DFT results

formula	symmetry	case	lab value	theory	remark	enthalpy of formation [eV/atom]
ZrTi3Si8	C222	-	-	LDA	doubtful: it includes the strain energy of another functional's geometry	-0.64
TiFeCl6	R3	-	-	rVV10	-	-1.44
Al6C3N2	R-3m	-	-	MACE-MPA-0 (machine-learned potential)	-	-0.54
TaNbC2	P-6	-	-	MACE-MPA-0 (machine-learned potential)	-	-0.07
CdAg2Sn	Fm-3m	-	-	PBEsol	-	0.04
KYZr2O6	P4/mmm	-	-	SCAN	doubtful: it includes the strain energy of another functional's geometry	-3.46
VMoN2	R-3m	-	-	PET-OMat-S (machine-learned potential)	-	-0.60
Na2SiBrI5	I4mm	-	-	PBEsol	-	-0.84
BaRh2B2	I4/mmm	-	-	PET-OMat-S (machine-learned potential)	-	-0.48
ScPb2NbO6	Amm2	-	-	WC	doubtful: it includes the strain energy of another functional's geometry	-2.36
In2Ga4PAs5	Pm	-	-	PET-MAD-S 1.6 (machine-learned potential)	-	-0.41
CsRe2P2	I4/mmm	-	-	LDA	-	-0.27
Li2S3 (lithium trisulfide)	Cmc21	-	-	PBEsol	-	-0.74
MnFePtPd	Pmmm	-	-	LDA	not the ground state	0.00
ScYAl2N4	Pm	-	-	PBE	-	-1.32
VSeO4	P21/c	spins ferromagnetic	-	PBE	doubtful: it includes the strain energy of another functional's geometry	-1.50
AlGaN2	C2/m	-	-	rev-vdW-DF2	-	-0.61
Hg3S2Se	I-4m2	-	-	PBEsol	-	-0.18
CsSrF3	R-3c	-	-	vdW-DF-cx	-	-3.71
Mn3Cu7Sb3	P63/m	-	-	PBE	-	0.11
GaAlP2	R3m	-	-	revPBE+D3	doubtful: it includes the strain energy of another functional's geometry	-0.55
BaS	P63/mmc	started as wurtzite	BaS (NaCl type (B1), Fm-3m): formation enthalpy -440 kJ/mol (298 K)	vdW-DF-cx	-	-2.23
CdZnS2	P-6m2	started as Amm2	-	PBEsol	-	-0.52
Hg6S2SeTe3	Cm	-	-	PBEsol	-	-0.21